Computed values

tetragonal Sc₂FeRh₅B₂ (scandium iron rhodium boride) in P4/mbm, No. 127 / r2SCAN / crystal density 8.65 g/cm3 / energy above the lowest-energy combination of other phases -52 meV atom⁻¹ / cohesive energy per atom 6.04 eV atom⁻¹ / density of states at the Fermi energy 0.27 per eV per atom